We ran rev-vdW-DF2 on the reaction Pt(acac)2(g) + 23 H2O2(g) → Pt(s) + 10 CO2(g) + 30 H2O(g) (acac: acetylacetonate) (remark: this method missed its lab check, putting depositions too far uphill) and found that its electronic reaction energy is -71.55 eV, its reaction free energy with each gas at 1 bar (200 °C) is -82.53 eV, its reaction free energy with each gas at 1 bar (300 °C) is -84.69 eV and its reaction free energy with each gas at 1 bar (400 °C) is -86.79 eV.
We ran optB88-vdW//rev-vdW-DF2 on the reaction Ru(acac)2(CO)2(g) + 11/6 SiH3Cl(g) → RuSi(s) + 1/6 SiHCl3(g) + 2 CH3CHO(g) + 4/3 CH3CCH(g) + 2/3 SiCl2(g) + 4 CO(g) + 3 H2(g) (acac: acetylacetonate) (remark: this method missed its lab check, putting depositions too far uphill) and found that its electronic reaction energy is 7.79 eV, its reaction free energy with each gas at 1 bar (200 °C) is 0.99 eV, its reaction free energy with each gas at 1 bar (300 °C) is -0.26 eV and its reaction free energy with each gas at 1 bar (400 °C) is -1.51 eV.
When the reaction MoH2Cp2(g) + 5 O2(g) → Mo(s) + 10 CO(g) + 6 H2(g) is calculated with optB88-vdW//rev-vdW-DF2 (remark: this method missed its lab check, putting depositions too far uphill), the electronic reaction energy is -9.31 eV, the reaction free energy with each gas at 1 bar (200 °C) is -17.70 eV, the reaction free energy with each gas at 1 bar (300 °C) is -19.17 eV and the reaction free energy with each gas at 1 bar (400 °C) is -20.64 eV.
We ran rev-vdW-DF2 on the reaction 8 Ti(CH3)Cl3(g) + SiCl4(g) + 4 H2(g) → TiSi(s) + 7 TiCl4(g) + 8 CH4(g) (remark: this method missed its lab check, putting depositions too far uphill) and found that its electronic reaction energy is -8.75 eV, its reaction free energy with each gas at 1 bar (200 °C) is -8.27 eV, its reaction free energy with each gas at 1 bar (300 °C) is -8.32 eV and its reaction free energy with each gas at 1 bar (400 °C) is -8.35 eV.
We ran r2SCAN+rVV10//rev-vdW-DF2 on the reaction 2 NiCp(NO)(g) + 3 AlI3(g) + 21/2 H2(g) → Ni2Al3(s) + 2 CpH(g) + 2 NH3(g) + 2 H2O(g) + 9 HI(g) (remark: this method missed its lab check, putting depositions too far uphill) and found that its electronic reaction energy is -1.89 eV, its reaction free energy with each gas at 1 bar (200 °C) is -1.25 eV, its reaction free energy with each gas at 1 bar (300 °C) is -1.29 eV and its reaction free energy with each gas at 1 bar (400 °C) is -1.31 eV.
We ran r2SCAN+rVV10//rev-vdW-DF2 on the reaction Ru(acac)2(CO)2(g) + 1/2 Si2H6(g) → Ru(s) + SiH3OC(CH3)(CHC(CH3)(O))(g) + 7/2 CHCOH(g) + 1/4 O2(g) (acac: acetylacetonate) (remark: this method missed its lab check, putting depositions too far uphill) and found that its electronic reaction energy is 11.77 eV, its reaction free energy with each gas at 1 bar (200 °C) is 8.66 eV, its reaction free energy with each gas at 1 bar (300 °C) is 8.07 eV and its reaction free energy with each gas at 1 bar (400 °C) is 7.49 eV.
When the reaction Co(tmeda)Cl2(g) + SiH4(g) → Co(s) + CH3N(CH3)CHCHN(CH3)CH3(g) + SiCl2(g) + 3 H2(g) (tmeda: tetramethylethylenediamine) is calculated with rev-vdW-DF2 (remark: this method missed its lab check, putting depositions too far uphill), the electronic reaction energy is 1.45 eV, the reaction free energy with each gas at 1 bar (200 °C) is -0.90 eV, the reaction free energy with each gas at 1 bar (300 °C) is -1.31 eV and the reaction free energy with each gas at 1 bar (400 °C) is -1.72 eV.
We ran RPBE//rev-vdW-DF2 on the reaction TiF4(g) + Si3H8(g) → TiSi2(s) + SiF4(g) + 4 H2(g) (remark: this method missed its lab check, putting depositions too far uphill) and found that its electronic reaction energy is -0.71 eV, its reaction free energy with each gas at 1 bar (200 °C) is -2.01 eV, its reaction free energy with each gas at 1 bar (300 °C) is -2.24 eV and its reaction free energy with each gas at 1 bar (400 °C) is -2.49 eV.
When the reaction 27/2 ScSi(s) + Sc(acac)3(g) → 2 Sc2O3(s) + 21/2 ScH2(s) + 27/2 SiC(s) + 3/2 C(s) (acac: acetylacetonate) is calculated with RPBE//rev-vdW-DF2 (remark: this method missed its lab check, putting depositions too far uphill), the electronic reaction energy is -14.41 eV, the reaction free energy with each gas at 1 bar (200 °C) is -13.25 eV, the reaction free energy with each gas at 1 bar (300 °C) is -12.54 eV and the reaction free energy with each gas at 1 bar (400 °C) is -11.85 eV.
When the reaction 4 Al(CH3CH(CH2)CH3)3(g) + Cu(acac)2(g) → CuAl2(s) + 2 Al(CH3CH(CH2)CH3)2(acac)(g) + 4 CH3CH(CH3)CH3(g) + 4 CH3C(CH2)CH3(g) (acac: acetylacetonate) is calculated with RPBE//rev-vdW-DF2 (remark: this method missed its lab check, putting depositions too far uphill), the electronic reaction energy is -6.46 eV, the reaction free energy with each gas at 1 bar (200 °C) is -10.02 eV, the reaction free energy with each gas at 1 bar (300 °C) is -10.73 eV and the reaction free energy with each gas at 1 bar (400 °C) is -11.42 eV.
When the reaction TaH3Cp2(g) + 4 SiHCl3(g) + 13/6 H2(g) → TaSi2(s) + 10/3 CH3CCH(g) + 2 SiCl2(g) + 8 HCl(g) is calculated with r2SCAN+rVV10//rev-vdW-DF2 (remark: this method missed its lab check, putting depositions too far uphill), the electronic reaction energy is 14.07 eV, the reaction free energy with each gas at 1 bar (200 °C) is 8.97 eV, the reaction free energy with each gas at 1 bar (300 °C) is 7.94 eV and the reaction free energy with each gas at 1 bar (400 °C) is 6.91 eV.
We ran r2SCAN+rVV10//rev-vdW-DF2 on the reaction 2 Mo((CH3)3CN)2(N(CH3)2)2(g) + 29/2 (CH3)2NNH2(g) → Mo2N(s) + 36 CH2NH(g) + 17 CH4(g) (remark: this method missed its lab check, putting depositions too far uphill) and found that its electronic reaction energy is 18.11 eV, its reaction free energy with each gas at 1 bar (200 °C) is -13.52 eV, its reaction free energy with each gas at 1 bar (300 °C) is -19.31 eV and its reaction free energy with each gas at 1 bar (400 °C) is -25.02 eV.
We ran RPBE//rev-vdW-DF2 on the reaction ScCp2Cl(g) + SiCl4(g) + 5/2 H2(g) → ScSi(s) + 5 C2H2(g) + 5 HCl(g) (remark: this method missed its lab check, putting depositions too far uphill) and found that its electronic reaction energy is 14.67 eV, its reaction free energy with each gas at 1 bar (200 °C) is 9.82 eV, its reaction free energy with each gas at 1 bar (300 °C) is 8.90 eV and its reaction free energy with each gas at 1 bar (400 °C) is 7.98 eV.
We ran rev-vdW-DF2 on the reaction 4 Ti(CH3)Cl3(g) + 3/2 N2H4(g) → TiN(s) + 3 TiCl4(g) + 4 CH3(g) + 2 NH3(g) (remark: this method missed its lab check, putting depositions too far uphill) and found that its electronic reaction energy is 1.34 eV, its reaction free energy with each gas at 1 bar (200 °C) is -1.06 eV, its reaction free energy with each gas at 1 bar (300 °C) is -1.47 eV and its reaction free energy with each gas at 1 bar (400 °C) is -1.89 eV.
We ran RPBE//rev-vdW-DF2 on the reaction Al(CH3CH(CH2)CH3)3(g) + 1/2 [Cu(iPr-amd)]2(g) → CuAl(s) + HiPr-amd(g) + 3 CH3C(CH2)CH3(g) + H2(g) (HiPr-amd: N,N'-diisopropylacetamidine, iPr-amd: N,N'-diisopropylacetamidinate) (remark: this method missed its lab check, putting depositions too far uphill) and found that its electronic reaction energy is 0.11 eV, its reaction free energy with each gas at 1 bar (200 °C) is -2.87 eV, its reaction free energy with each gas at 1 bar (300 °C) is -3.42 eV and its reaction free energy with each gas at 1 bar (400 °C) is -3.97 eV.
When the reaction 6 Mo2N(s) + (CH3)2NNH2(g) → 2 Mo2C(s) + 8 MoN(s) + 4 H2(g) is calculated with optB88-vdW//rev-vdW-DF2 (remark: not checked against measurements), the electronic reaction energy is -3.21 eV, the reaction free energy with each gas at 1 bar (200 °C) is -5.23 eV, the reaction free energy with each gas at 1 bar (300 °C) is -5.47 eV and the reaction free energy with each gas at 1 bar (400 °C) is -5.71 eV.
When the reaction 1/3 [CuCl]3(g) + 1/2 H2(g) → Cu(s) + HCl(g) is calculated with optB88-vdW//rev-vdW-DF2 (remark: this method missed its lab check, putting depositions too far uphill), the electronic reaction energy is -0.17 eV, the reaction free energy with each gas at 1 bar (200 °C) is -0.23 eV, the reaction free energy with each gas at 1 bar (300 °C) is -0.25 eV and the reaction free energy with each gas at 1 bar (400 °C) is -0.26 eV.
We ran r2SCAN+rVV10//rev-vdW-DF2 on the reaction Co(EtCp)2(g) + AlH(CH3)2(g) → CoAl(s) + 2 cyclo[C(CHCH3)CHCHCHCH](g) + 1/2 H2(g) + 2 CH4(g) (remark: this method missed its lab check, putting depositions too far uphill) and found that its electronic reaction energy is -0.65 eV, its reaction free energy with each gas at 1 bar (200 °C) is -2.17 eV, its reaction free energy with each gas at 1 bar (300 °C) is -2.47 eV and its reaction free energy with each gas at 1 bar (400 °C) is -2.76 eV.
We ran RPBE//rev-vdW-DF2 on the reaction Ni(dmap)2(g) + 9/2 AlH3(N(CH3)3)(g) → NiAl3(s) + 3/2 AlH2(dmap)(g) + 1/2 Hdmap(g) + 9/2 N(CH3)3(g) + 5 H2(g) (Hdmap: 1-dimethylamino-2-propanol, dmap: 1-dimethylamino-2-propoxide) (remark: this method missed its lab check, putting depositions too far uphill) and found that its electronic reaction energy is -4.64 eV, its reaction free energy with each gas at 1 bar (200 °C) is -8.57 eV, its reaction free energy with each gas at 1 bar (300 °C) is -9.34 eV and its reaction free energy with each gas at 1 bar (400 °C) is -10.11 eV.
When the reaction Hf(N(CH3)2)4(g) + 2 SiH4(g) → HfSi2(s) + 4 CH3NCH2(g) + 6 H2(g) is calculated with r2SCAN+rVV10//rev-vdW-DF2 (remark: this method missed its lab check, putting depositions too far uphill), the electronic reaction energy is 5.22 eV, the reaction free energy with each gas at 1 bar (200 °C) is 0.19 eV, the reaction free energy with each gas at 1 bar (300 °C) is -0.70 eV and the reaction free energy with each gas at 1 bar (400 °C) is -1.60 eV.
We ran rev-vdW-DF2 on the reaction Rh(EtCp)(chd)(g) + 7/2 N2H4(g) → Rh(s) + C6H6(g) + 7 HCN(g) + 9 H2(g) (chd: 1,3-cyclohexadiene) (remark: this method missed its lab check, putting depositions too far uphill) and found that its electronic reaction energy is 8.49 eV, its reaction free energy with each gas at 1 bar (200 °C) is -2.33 eV, its reaction free energy with each gas at 1 bar (300 °C) is -4.07 eV and its reaction free energy with each gas at 1 bar (400 °C) is -5.84 eV.
When the reaction Co(acac)2(g) + 2 SiH3CH3(g) → CoSi2(s) + 2 CH3CCH(g) + C2H4(g) + 2 HCHO(g) + 2 CO(g) + 5 H2(g) (acac: acetylacetonate) is calculated with optB88-vdW//rev-vdW-DF2 (remark: this method missed its lab check, putting depositions too far uphill), the electronic reaction energy is 8.73 eV, the reaction free energy with each gas at 1 bar (200 °C) is 1.62 eV, the reaction free energy with each gas at 1 bar (300 °C) is 0.35 eV and the reaction free energy with each gas at 1 bar (400 °C) is -0.92 eV.
We ran optB88-vdW//rev-vdW-DF2 on the reaction NbCp(CO)4(g) + 10/3 SiH2I2(g) → NbSi2(s) + 5/3 CH3CCH(g) + 4/3 SiI2(g) + 4 CO(g) + 1/2 H2(g) + 4 HI(g) (remark: this method missed its lab check, putting depositions too far uphill) and found that its electronic reaction energy is 8.78 eV, its reaction free energy with each gas at 1 bar (200 °C) is 3.45 eV, its reaction free energy with each gas at 1 bar (300 °C) is 2.44 eV and its reaction free energy with each gas at 1 bar (400 °C) is 1.43 eV.
We ran r2SCAN+rVV10//rev-vdW-DF2 on the reaction 2 CoSi2(s) + CoH(PF3)4(g) → 2 CoP2(s) + CoSi(s) + 3 SiF4(g) + 1/2 H2(g) (remark: this method missed its lab check, putting depositions too far uphill) and found that its electronic reaction energy is -9.91 eV, its reaction free energy with each gas at 1 bar (200 °C) is -11.46 eV, its reaction free energy with each gas at 1 bar (300 °C) is -11.75 eV and its reaction free energy with each gas at 1 bar (400 °C) is -12.03 eV.
When the reaction Zr(CH3O)(MeCp)2(CH3)(g) + 4 SiH3Cl(g) → ZrSi2(s) + MeCpH(g) + cyclo[C(CH2)CHCHCHCH](g) + 2 SiCl2(g) + 1/2 C2H4(g) + HCHO(g) + 7 H2(g) (MeCpH: 1-methylcyclopentadiene) is calculated with rev-vdW-DF2 (remark: this method missed its lab check, putting depositions too far uphill), the electronic reaction energy is 6.83 eV, the reaction free energy with each gas at 1 bar (200 °C) is 1.55 eV, the reaction free energy with each gas at 1 bar (300 °C) is 0.59 eV and the reaction free energy with each gas at 1 bar (400 °C) is -0.36 eV.
When the reaction Ni(tmeda)Cl2(g) + HCOOH(g) → Ni(s) + tmeda(g) + CO2(g) + 2 HCl(g) (tmeda: tetramethylethylenediamine) is calculated with RPBE//rev-vdW-DF2 (remark: this method missed its lab check, putting depositions too far uphill), the electronic reaction energy is 0.20 eV, the reaction free energy with each gas at 1 bar (200 °C) is -1.50 eV, the reaction free energy with each gas at 1 bar (300 °C) is -1.80 eV and the reaction free energy with each gas at 1 bar (400 °C) is -2.09 eV.
We ran RPBE//rev-vdW-DF2 on the reaction W((CH3)3CN)2(N(CH3)2)2(g) + CH3CH2OH(g) → W(s) + 2 CH3NCH2(g) + CH3CHO(g) + 2 CH3CN(g) + 4 CH4(g) (remark: this method missed its lab check, putting depositions too far uphill) and found that its electronic reaction energy is 1.78 eV, its reaction free energy with each gas at 1 bar (200 °C) is -4.03 eV, its reaction free energy with each gas at 1 bar (300 °C) is -5.09 eV and its reaction free energy with each gas at 1 bar (400 °C) is -6.14 eV.
When the reaction MoF5(g) + H2(g) + NH3(g) → MoN(s) + 5 HF(g) is calculated with r2SCAN+rVV10//rev-vdW-DF2 (remark: this method missed its lab check, putting depositions too far uphill), the electronic reaction energy is 0.67 eV, the reaction free energy with each gas at 1 bar (200 °C) is -0.38 eV, the reaction free energy with each gas at 1 bar (300 °C) is -0.61 eV and the reaction free energy with each gas at 1 bar (400 °C) is -0.83 eV.
When the reaction 9 Cu(P(CH3)3)(acac)(g) + 13 Al(CH3)3(g) → Cu9Al4(s) + 9 Al(acac)(CH3)2(g) + 9 P(CH3)3(g) + 21 CH3(g) (acac: acetylacetonate) is calculated with rev-vdW-DF2 (remark: this method missed its lab check, putting depositions too far uphill), the electronic reaction energy is 13.90 eV, the reaction free energy with each gas at 1 bar (200 °C) is 2.53 eV, the reaction free energy with each gas at 1 bar (300 °C) is 0.57 eV and the reaction free energy with each gas at 1 bar (400 °C) is -1.36 eV.
When the reaction NiCp(NO)(g) + 2 SiH3CH3(g) → NiSi2(s) + 3/4 CpH(g) + 5/8 C2H2(g) + HCN(g) + CO(g) + 41/8 H2(g) is calculated with optB88-vdW//rev-vdW-DF2 (remark: this method missed its lab check, putting depositions too far uphill), the electronic reaction energy is 2.25 eV, the reaction free energy with each gas at 1 bar (200 °C) is -1.67 eV, the reaction free energy with each gas at 1 bar (300 °C) is -2.35 eV and the reaction free energy with each gas at 1 bar (400 °C) is -3.04 eV.
When the net deposition reaction 5Ti(CH$_3$)Cl$_3$(g) + 7Si$_3$H$_8$(g) = Ti$_5$Si$_3$(s) + 3SiH$_3$CH$_3$(g) + 15SiH$_3$Cl(g) + 2CH$_4$(g) is calculated with rev-vdW-DF2 (remark: this method missed its lab check, putting depositions too far uphill), the electronic reaction energy is -3.88 eV, the reaction free energy with each gas at 1 bar (200 °C) is -7.06 eV, the reaction free energy with each gas at 1 bar (300 °C) is -7.73 eV and the reaction free energy with each gas at 1 bar (400 °C) is -8.37 eV.
When the reaction Zr(CH3O)(MeCp)2(CH3)(g) + 25/6 Al(CH3CH(CH2)CH3)3(g) → ZrAl3(s) + 7/6 Al(MeCp)(g) + cyclo[C(CH2)CHCHCHCH](g) + 25/4 CH3CH(CH3)CH3(g) + 25/4 CH3C(CH2)CH3(g) + CO(g) + 35/12 H2(g) is calculated with optB88-vdW//rev-vdW-DF2 (remark: this method missed its lab check, putting depositions too far uphill), the electronic reaction energy is 6.51 eV, the reaction free energy with each gas at 1 bar (200 °C) is -3.83 eV, the reaction free energy with each gas at 1 bar (300 °C) is -5.76 eV and the reaction free energy with each gas at 1 bar (400 °C) is -7.67 eV.